[PBEsol ΔSCF on r2SCAN+rVV10 geometries] clean monoclinic HfO₂(1̄11) surface, surface Hf atom (bonded to 6 O, and to C of the adsorbate; 0.7 Å below the adsorbate-free surface's top heavy atom) beside the adsorbed product of the step GaEt3 → GaEt2* + Et*, adsorbed at an areal density of 0.76/nm² (remark: its lab check passed, but had no case like this; its calibration, in a metal, may not carry over; the product may have lower forms; less sure for a transition metal in a compound): core-level Hf 4f7/2 binding energy (from the vacuum level of the adsorbate-free surface, calibrated to one measured line) = 20.81 eV
[vdW-DF2] N-(trimethylsilyl)dimethylamine on clean Ru(101̄0), coverage 1.09 per nm², reacted: split into SiC4H12N (on Ru) and CH3 (on Ru), 1 Si-C bond opened (remark: the same calculation in r2SCAN+rVV10 missed its lab check; other products may be lower): reactive adsorption energy from the gas (negative if exothermic) = -1.52 eV